Simulation summary

r2SCAN predicts that the (11-20) TiTaZnC surface (R3m, #160) (thickness t = 9.2 Å) has a specific surface energy of 2.32 J m-2.
vdW-DF2 gives the (100) RhCo2Ni surface (I4/mmm, #139) (thickness t = 7.1 Å) a near-Fermi-level density of states (DOS, window half-width ≈ 0.2 eV) of 1.420 states/eV per atom, a spin polarization around the Fermi energy of -58.49 % and a maximum site-projected spin moment of 1.881 μB.
HSE06 predicts that the (010) surface of Ta3V2Mo3 (Immm) (4.5 Å film) has a computed E_gap of 0.00 eV.
PBEsol gives ScInMnMoO6 (R3) (remark: doubtful: two programs disagree under PBEsol) a spectral reflectance at 589 nm of 17.89 % and an imaginary refractive index (589 nm) of 0.320.
r2SCAN gives O-site H in akimotoite (MgSiO3) (R-3, #148) (1-in-42 replacement) (remark: doubtful: the cell isn't fully relaxed) a net magnetic moment of the simulation cell (spin only) of 1 μB and a maximum site-projected spin moment of 0.115 μB.
r2SCAN gives HfMoN (P4/nmm, #129) an average volume per atom of 13.1 Å³/atom.
HSE06 gives Y3CBi (P4/mbm, #127) (remark: doubtful: it includes the strain energy of another functional's geometry) an enthalpy of formation of -0.70 eV/atom.
PBEsol predicts that W2Rh3Zn (P4/mmm) has an enthalpy of formation of -0.29 eV/atom.